[HSE] PH4I (space group P4/nmm): calculated bandgap = 4.8 eV
[HSE] RbLiTlF5 (space group C2/c): calculated bandgap = 5.2 eV
[GW (G₀W₀@HSE06)] In3GaSb4 (space group I-42m): calculated bandgap = 0.4 eV
[HSE] titanium monoxide (space group P1): calculated bandgap = 0.0 eV
[r²SCAN] Pt5RhMn2 (space group Pbam): calculated bandgap = 0.0 eV
[HSE] UNSe (space group P4/nmm): calculated bandgap = 0.0 eV
[r²SCAN] In8IrLa2 (space group P4/mmm): calculated bandgap = 0.0 eV
[HSE] V4O7F5 (space group P1): calculated bandgap = 2.5 eV
[HSE] RbHoSnBr6 (space group P312) (remark: 4f levels left out): calculated bandgap = 4.2 eV
[HSE] Ca2AlSbO6 (space group P21/c): calculated bandgap = 5.1 eV
[GW (G₀W₀@r2SCAN)] InGeSe (space group R-3m): calculated bandgap = 0.8 eV
[HSE] NpNaK2O4 (space group P2/m): calculated bandgap = 3.3 eV